Task: estimate the DFT (PBEsol) result for titanium at the coincidence-lattice interface between Ru(0001) and the Si-terminated (111) face of cubic 3C-SiC (solute coverage 1 atom per 0.76 nm², 4:3 coincidence cell, 30° rotation, SiC strained 1.4% and 1.4%) (remark: the same calculation in r2SCAN missed its lab check; an idealized interface, with no sites tried inside the SiC; a lower, rearranged form on a fracture surface isn't counted).
Answer: effect of solute on work of separation, per solute atom, Rice-Wang (positive = cohesion-enhancing, negative = embrittling), Ru-side fracture surface carrying the solute 0.54 eV

Q: What does RPBE give for Zn at the coincidence interface of Cu(111) with Ru(0001) (one solute atom per 0.72 nm², matched at 13:12 surface cells, rotated by 16.1°, Ru strained by -2.7% and -2.7%) (remark: the same calculation in r2SCAN missed its lab check; an idealized interface, with no sites tried inside the Ru; the conductor would break within itself first)?
A: The effect of solute on work of separation, per solute atom, Rice-Wang (positive = cohesion-enhancing, negative = embrittling), Cu-side fracture surface carrying the solute is -0.05 eV.

Q: What does RPBE give for C1 (CaF2-type) CoSi₂ with Cl substituted on Si sites at the Σ11 (113)[11̄0] symmetric tilt grain boundary (1 solute atom per 0.94 nm²) (remark: not checked against measurements; the fracture surfaces are metastable)?
A: The Rice-Wang change in work of separation per solute atom, solute left in its as-cleaved position (negative if embrittling) is -3.18 eV.

Q: What does r2SCAN meta-GGA give for B at the Ir(111)/Ti(0001) coincidence interface (1 solute per 1.02 nm², 16:13 surface unit cell match, twist angle 13.9°, Ti strain 2.7% and 2.7%) (remark: this method missed its lab check; an idealized interface, with no sites tried inside the Ti; the interface's composition is only metastable; the conductor would break within itself first)?
A: The effect of solute on work of separation, per solute atom, Rice-Wang (positive = cohesion-enhancing, negative = embrittling), Ti-side fracture surface carrying the solute is 0.12 eV and the change in work of separation per unit area (solute on the Ti fracture surface) is 0.02 J m⁻².

Q: What does DFT (PBEsol) give for H at the coincidence interface of Ir(111) with Ta-terminated WC-type TaN(0001) (one solute atom per 1.02 nm², matched at 16:13 surface cells, rotated by 13.9°, TaN strained by 2.7% and 2.7%) (remark: the same calculation in r2SCAN missed its lab check; an idealized interface, with no sites tried inside the TaN; the conductor would break within itself first)?
A: The free-surface minus interface segregation energy per solute atom (Rice-Wang, negative = embrittling), with the solute on the TaN fracture surface is -1.24 eV.

Task: estimate the DFT (PBEsol) result for Sn at the (11-21)[1-100] symmetric tilt grain boundary in hcp Ru (one solute atom per 0.84 nm²) (remark: only its sign in r2SCAN was checked against measurements).
Answer: solute-induced change in the work of separation per solute atom in the Rice-Wang model, lowest-energy site on either fracture surface (negative = embrittling) -2.72 eV

Task: estimate the r2SCAN meta-GGA result for Si at the Cu(111)/β-Si₃N₄(0001) coincidence interface (solute coverage 1 atom per 0.50 nm², 9:1 coincidence cell, 0° rotation, Si₃N₄ strained -0.3% and -0.3%) (remark: this method missed its lab check; an idealized interface, with no sites tried inside the Si3N4; the conductor would break within itself first; the fracture surfaces are metastable; includes a transfer of charge that parted faces wouldn't have).
Answer: free-surface minus interface segregation energy per solute atom (Rice-Wang, negative = embrittling), with the solute on the Si₃N₄ fracture surface 0.58 eV and solute effect on work of separation, ΔW_sep per unit area, solute on the Si₃N₄ cleavage surface 0.19 J m⁻²

Q: What does r2SCAN meta-GGA give for fcc Cu symmetric tilt Σ5 (310)/[001] GB with Zn solute (1 solute atom per 0.81 nm²) (remark: only its sign was checked against measurements)?
A: The solute-induced change in the work of separation per solute atom in the Rice-Wang model, lowest-energy site on either fracture surface (negative = embrittling) is -0.16 eV and the ΔW_sep (solute at its lowest-energy fracture-surface site) is -0.03 J m⁻².

Q: What does DFT (PBEsol) give for fcc Rh Σ9 (221)[11̄0] symmetrical tilt grain boundary with Co impurity (1 solute atom per 0.87 nm²) (remark: only its sign in r2SCAN was checked against measurements)?
A: The solute-induced change in the work of separation per solute atom in the Rice-Wang model, lowest-energy site on either fracture surface (negative = embrittling) is 0.01 eV.

Q: What does r2SCAN meta-GGA give for S substituting for Al at the coincidence interface of Al-terminated θ-CuAl2(001) with Ti(0001) (one solute atom per 1.08 nm², matched at 3:15 surface cells, rotated by 15°, Ti strained by 0.1% and -3.6%) (remark: this method missed its lab check; an idealized interface, with no sites tried inside the Ti; the partner has distorted; a lower, rearranged form isn't counted; the host has moments that may be an artifact; the interface was relaxed in a higher electronic state; the conductor would break within itself first)?
A: The effect of solute on work of separation, per solute atom, Rice-Wang (positive = cohesion-enhancing, negative = embrittling), Ti-side fracture surface carrying the solute is -1.98 eV and the change in work of separation per unit area (solute on the Ti fracture surface) is -0.29 J m⁻².

Q: What does DFT (PBEsol) give for Co solute atom at the [11̄0]-axis Σ3 symmetric tilt CSL boundary on the (111) plane of bcc Nb (1 solute atom per 0.76 nm²) (remark: only its sign in r2SCAN was checked against measurements; a lower structure of the clean boundary exists)?
A: The solute-induced change in the work of separation per solute atom in the Rice-Wang model, lowest-energy site on either fracture surface (negative = embrittling) is 0.64 eV.

Q: What does r2SCAN meta-GGA give for Cl substituting for Ni at the coincidence interface of NiAl(110) with bcc Ta(110) (1 solute per 0.70 nm², 2:3 surface unit cell match, twist angle 0°, Ta strain 0.1% and 0.1%) (remark: this method missed its lab check; an idealized interface, with no sites tried inside the Ta; the conductor would break within itself first)?
A: The free-surface minus interface segregation energy per solute atom (Rice-Wang, negative = embrittling), with the solute on the NiAl fracture surface is -3.23 eV and the solute effect on work of separation, ΔW_sep per unit area, solute on the NiAl cleavage surface is -0.74 J m⁻².

Q: What does DFT (PBEsol) give for Mo impurity at the Σ9 (114)[11̄0] symmetric tilt grain boundary in body-centered cubic W (1 solute atom per 0.85 nm²) (remark: only its sign in r2SCAN was checked against measurements)?
A: The solute-induced change in the work of separation per solute atom in the Rice-Wang model, lowest-energy site on either fracture surface (negative = embrittling) is -0.30 eV.

Task: estimate the r2SCAN meta-GGA result for H at the Σ7 (321)/[1̄11] symmetric tilt GB in bcc Mo (1 solute atom per 0.93 nm²) (remark: only its sign was checked against measurements).
Answer: Rice-Wang change in work of separation per solute atom, solute left in its as-cleaved position (negative if embrittling) -0.47 eV and work of separation with solute minus that without, per area (solute not moved to another surface site after cleavage) -0.08 J m⁻²

Task: estimate the r2SCAN meta-GGA result for interstitial O at the coincidence interface of tetragonal MoSi2(110) with Ru(0001) (1 solute per 1.24 nm², 7:19 surface unit cell match, twist angle 4.2°, Ru strain 1.6% and 1.3%) (remark: this method missed its lab check; an idealized interface, with no sites tried inside the Ru; the conductor would break within itself first).
Answer: effect of solute on work of separation, per solute atom, Rice-Wang (positive = cohesion-enhancing, negative = embrittling), Ru-side fracture surface carrying the solute -2.82 eV and change in work of separation per unit area (solute on the Ru fracture surface) -0.36 J m⁻²

Q: What does r2SCAN meta-GGA give for interstitial C at the coincidence interface of Al3Sc(111) with Ru(0001) (one solute atom per 0.87 nm², matched at 3:13 surface cells, rotated by 16.1°, Ru strained by 2.7% and 2.7%) (remark: this method missed its lab check; an idealized interface, with no sites tried inside the Ru; the conductor would break within itself first)?
A: The free-surface minus interface segregation energy per solute atom (Rice-Wang, negative = embrittling), with the solute on the Al₃Sc fracture surface is -0.14 eV and the solute effect on work of separation, ΔW_sep per unit area, solute on the Al₃Sc cleavage surface is -0.03 J m⁻².

Task: estimate the DFT (PBEsol) result for Ni at the coincidence-site-lattice interface Ru(0001)/β-Si₃N₄(0001) (solute coverage 1 atom per 1.58 nm², 25:3 coincidence cell, 30° rotation, Si₃N₄ strained 2.6% and 2.6%) (remark: the same calculation in r2SCAN missed its lab check; an idealized interface, with no sites tried inside the Si3N4; includes a transfer of charge that parted faces wouldn't have).
Answer: free-surface minus interface segregation energy per solute atom (Rice-Wang, negative = embrittling), with the solute on the Si₃N₄ fracture surface 1.35 eV

Q: What does RPBE give for Si at the W(001)/TiN(001) coincidence interface (solute coverage 1 atom per 0.80 nm², 8:9 coincidence cell, 45° rotation, TiN strained -0.2% and -0.2%) (remark: the same calculation in r2SCAN missed its lab check; an idealized interface, with no sites tried inside the TiN)?
A: The free-surface minus interface segregation energy per solute atom (Rice-Wang, negative = embrittling), with the solute on the TiN fracture surface is 2.14 eV.

Q: What does RPBE give for Nb at the coincidence boundary between Mo (110) and TiN (001) (solute coverage 1 atom per 0.84 nm², 12:10 coincidence cell, 26.2° rotation, TiN strained -1.9% and -4.1%) (remark: the same calculation in r2SCAN missed its lab check; an idealized interface, with no sites tried inside the TiN; the fracture surfaces are metastable)?
A: The free-surface minus interface segregation energy per solute atom (Rice-Wang, negative = embrittling), with the solute on the TiN fracture surface is 4.49 eV.

Task: estimate the DFT (PBEsol) result for NiSi (MnP-type), (011) twin boundary, Ti on Si site (1 solute atom per 0.66 nm²) (remark: not checked against measurements).
Answer: Rice-Wang change in work of separation per solute atom, solute left in its as-cleaved position (negative if embrittling) -0.09 eV

Task: estimate the RPBE result for interstitial H at the coherent interface of C54 TiSi2(001) with O-terminated α-quartz SiO2(0001) (one solute atom per 0.59 nm², matched at 1:1 surface cells, rotated by 0.1°, SiO2 strained by -2.9% and -3.4%, with a the shortest axis and c the longest) (remark: the same calculation in r2SCAN missed its lab check; an idealized interface, with no sites tried inside the SiO2; the conductor would break within itself first; the fracture surfaces are metastable; the bare oxygen-rich face may have a lower form).
Answer: free-surface minus interface segregation energy per solute atom (Rice-Wang, negative = embrittling), with the solute on the TiSi₂ fracture surface -0.59 eV

Task: estimate the r2SCAN meta-GGA result for fcc Ir Σ9 (221)[11̄0] symmetrical tilt grain boundary with Th impurity (1 solute atom per 0.89 nm²) (remark: only its sign was checked against measurements).
Answer: Rice-Wang change in work of separation per solute atom, solute left in its as-cleaved position (negative if embrittling) -2.02 eV and work of separation with solute minus that without, per area (solute not moved to another surface site after cleavage) -0.36 J m⁻²

Q: What does DFT (PBEsol) give for P on the Cu site at the (112)[11̄0] symmetric tilt grain boundary in θ-CuAl₂ (1 solute atom per 0.83 nm²) (remark: not checked against measurements; the fracture surfaces are metastable)?
A: The solute-induced change in the work of separation per solute atom in the Rice-Wang model, lowest-energy site on either fracture surface (negative = embrittling) is -1.48 eV.

Q: What does r2SCAN meta-GGA give for B on the Si site at the (113) twin boundary in C54 TiSi₂ (boundary solute density of one atom per 0.72 nm², a, b and c assigned from shortest to longest axis) (remark: not checked against measurements; the fracture surfaces are metastable)?
A: The solute-induced change in the work of separation per solute atom in the Rice-Wang model, lowest-energy site on either fracture surface (negative = embrittling) is -0.21 eV, the ΔW_sep (solute at its lowest-energy fracture-surface site) is -0.05 J m⁻² and the surface segregation energy from a substitutional site in bulk TiSi₂, solute at its most stable site on either fracture surface (negative if bound) is -1.95 eV.

Q: What does r2SCAN meta-GGA give for interfacial Mn in the Cu(111)/Ti-TiN(111) coincidence interface (Ti-terminated TiN) (solute coverage 1 atom per 0.66 nm², 4:3 coincidence cell, 30° rotation, TiN strained -2.4% and -2.4%) (remark: this method missed its lab check; an idealized interface, with no sites tried inside the TiN; the conductor would break within itself first)?
A: The free-surface minus interface segregation energy per solute atom (Rice-Wang, negative = embrittling), with the solute on the TiN fracture surface is 0.36 eV and the solute effect on work of separation, ΔW_sep per unit area, solute on the TiN cleavage surface is 0.09 J m⁻².

Q: What does r2SCAN meta-GGA give for Cu substituting for Al at the Σ3 (111)[11̄0] symmetric tilt grain boundary in IrAl with the CsCl structure (1 solute atom per 0.62 nm²) (remark: not checked against measurements; the fracture surfaces are metastable)?
A: The solute-induced change in the work of separation per solute atom in the Rice-Wang model, lowest-energy site on either fracture surface (negative = embrittling) is 0.14 eV, the ΔW_sep (solute at its lowest-energy fracture-surface site) is 0.04 J m⁻² and the surface segregation energy from a substitutional site in bulk IrAl, solute at its most stable site on either fracture surface (negative if bound) is 0.90 eV.

Q: What does RPBE give for the S-for-Ni substitution at the coincidence-type interphase boundary between (110)-oriented NiAl and (0001)-oriented Ru (1 solute per 0.93 nm², 8:15 surface unit cell match, twist angle 30°, Ru strain -0.2% and -2.2%) (remark: the same calculation in r2SCAN missed its lab check; an idealized interface, with no sites tried inside the Ru; the conductor would break within itself first)?
A: The effect of solute on work of separation, per solute atom, Rice-Wang (positive = cohesion-enhancing, negative = embrittling), Ru-side fracture surface carrying the solute is -1.99 eV.

Task: estimate the RPBE+D4 result for interstitial C at the coincidence interface of Si-terminated CoSi2(111) with two sheets of graphene (one solute atom per 1.10 nm², matched at 3:7 surface cells, rotated by 10.9°, graphene strained by 0.1% and 0.1%) (remark: the same calculation in r2SCAN missed its lab check; an idealized interface, with no sites tried inside the graphene).
Answer: free-surface minus interface segregation energy per solute atom (Rice-Wang, negative = embrittling), with the solute on the CoSi₂ fracture surface 0.06 eV

Q: What does RPBE+D4 give for Cl substituting for Al at the coincidence interface of Al3Sc(111) with two sheets of graphene (one solute atom per 0.87 nm², matched at 3:16 surface cells, rotated by 30°, graphene strained by 1.8% and 1.8%) (remark: the same calculation in r2SCAN missed its lab check; an idealized interface, with no sites tried inside the graphene)?
A: The free-surface minus interface segregation energy per solute atom (Rice-Wang, negative = embrittling), with the solute on the Al₃Sc fracture surface is -0.58 eV.

Task: estimate the RPBE+D4 result for Cl substituting for Ti at the coincidence interface of C54 TiSi2(001) with two sheets of graphene (one solute atom per 0.59 nm², matched at 1:4 surface cells, rotated by 0.1°, graphene strained by -2.8% and -3.4%, with a the shortest axis and c the longest) (remark: the same calculation in r2SCAN missed its lab check; an idealized interface, with no sites tried inside the graphene; a lower, rearranged form isn't counted).
Answer: free-surface minus interface segregation energy per solute atom (Rice-Wang, negative = embrittling), with the solute on the TiSi₂ fracture surface -1.07 eV

Task: estimate the r2SCAN meta-GGA result for Mg at the Rh(111)/α-Al₂O₃(0001) coincidence interface with Al-terminated α-Al₂O₃ (solute coverage 1 atom per 0.75 nm², 3:1 coincidence cell, 30° rotation, Al₂O₃ strained -2.2% and -2.2%) (remark: this method missed its lab check; an idealized interface, with no sites tried inside the Al2O3; the cell's two interfaces act on each other across the thin layer; a lower structure may exist; a lower, rearranged form isn't counted; the host has moments that may be an artifact).
Answer: effect of solute on work of separation, per solute atom, Rice-Wang (positive = cohesion-enhancing, negative = embrittling), Rh-side fracture surface carrying the solute -0.24 eV and change in work of separation per unit area (solute on the Rh fracture surface) -0.05 J m⁻²

Q: What does RPBE give for interstitial B at the Σ5 (310)[001] STGB in L1_2-ordered Al₃Sc (1 solute atom per 1.06 nm²) (remark: not checked against measurements)?
A: The solute-induced change in the work of separation per solute atom in the Rice-Wang model, lowest-energy site on either fracture surface (negative = embrittling) is -0.04 eV.